Computed values

When As on Zn's site in wurtzite ZnO in P63mc (charge +2, spin 1/2, about C3v symmetry, nucleus: Zn with 4 O at 1.96 to 2.03 Å, 5.13 Å from the atom with the most spin) is calculated with r²SCAN on HSE06 geometries (remark: this charge is never the stable one; the isotropic part lacks core polarization), the isotropic ⁶⁷Zn hyperfine coupling a is 3.73 MHz and the axial ⁶⁷Zn hyperfine coupling b (A∥ = a + 2b) is 0.26 MHz. When a Hg atom occupying a Ga lattice site in IGZO (InGaZnO4) in P2/m (Ga and Zn ordered in rows, charge 0, spin 1/2, about Cs symmetry, nucleus: Zn with 5 O at 1.98 to 2.18 Å, 2.07 Å from the atom with the most spin, mean of 2 alike) is calculated with DD-PBE0 on HSE06 geometries (remark: the isotropic part lacks core polarization), the isotropic ⁶⁷Zn hyperfine coupling a is -7.13 MHz and the axial ⁶⁷Zn hyperfine coupling b (A∥ = a + 2b) is 0.33 MHz.